PBE predicts that cubic CGe3Si4 [P-43m] has a unit cell dimension a of 5.284 Å. PBEsol predicts that S_N (site 1 of 2) in β-N4Si3 (1 out of 24) has a unit cell dimension a of 7.706 Å, a unit-cell parameter c of 2.929 Å, a ⟨dNN⟩ (dopant site, 3-fold coordination) of 2.182 Å and a lattice volume change on a per-atom basis of 2.675 %. LDA predicts that Be_Al (site 4 of 6) in trigonal Al2AsP [P3m1] (1 out of 24) has a unit cell dimension a of 3.890 Å, a unit-cell parameter c of 19.14 Å, a ⟨dNN⟩ (dopant site, 4-fold coordination) of 2.234 Å and a lattice volume change on a per-atom basis of -1.181 %. When NbZn3 (Pm-3m) is measured, a = 3.934 Å (cubic, ordered Cu3Au-type arrangement, X-ray powder diffraction). PBEsol gives L12 NbZn3 [Pm-3m] a unit cell dimension a of 3.871 Å.